## amorphous ternary oxide containing gallium and zinc in a mole ratio of 1 to 2, Ga atom (neighbours O at 1.81, 1.84, 1.89 and 1.96 Å; nearest metal Zn at 2.78 Å; 2.93 Å from the defect) at interstitial H (charge +1; as a hydroxyl; nearest metals Ga at 2.4 Å, Zn at 2.5 Å, Zn at 2.6 Å, Zn at 2.8 Å and Ga at 2.9 Å)
LAK on r2SCAN geometries results
remark: such values missed their lab check; a learned potential made the glass; includes a lasting rearrangement of the glass
⁷¹Ga quadrupole coupling C_Q (eQV_zz/h): 37.0 MHz
EFG asymmetry parameter η: 0.21

## amorphous Ga-Zn oxide (Ga:Zn = 2:1), Ga atom (bonded to 5 O at 1.85 to 2.03 Å), defect-free, quenched sample 3
HSE06 on r2SCAN geometries results
remark: such values missed their lab check; a learned potential made the glass
⁷¹Ga quadrupole coupling C_Q (eQV_zz/h): -16.1 MHz